Simulation summary

compound  symmetry  theory  remark  mean atomic volume [Å³ per atom]
TaW  Imma  EAM (force field)  -  16.8
CsCl-type CuY  -  r2SCAN meta-GGA  -  20.8
SnGeSi4  P3m1  r2SCAN meta-GGA  -  22.8
CdZnP2O6  R3  SevenNet-0+D3(BJ) (machine-learned potential)  -  15.0
InAl3P2AsSb  Pmm2  DFT (PBE)  -  25.0
B2SbAs  P-4m2  DFT (PBEsol)  -  16.0
Cd2AsCl  R3m  DFT (PBEsol)  -  28.8
ZnMg5O6  C2/m  PET-OMat-S+D3(BJ) (machine-learned potential)  -  9.4
Zr3HfPb4O12  I4mm  DFT (PBEsol)  -  14.3
Pb3Sn2Se4S  Cm  PET-OMat-S (machine-learned potential)  -  28.7
ZnMn2S3  Immm  DFT (PBEsol)  not the ground state  15.5
PbSc2  P6_3/mmc  DFT (PBE)  -  23.7
Sr2HfNbO6  P4/mmm  WC  -  13.4
WSO2  P4/mmm  PET-MAD-S 1.6 (machine-learned potential)  -  16.9
SiC3  R3m  PET-OMat-S (machine-learned potential)  -  8.2
Ti4C2Te3Se  Amm2  optB88-vdW  -  22.6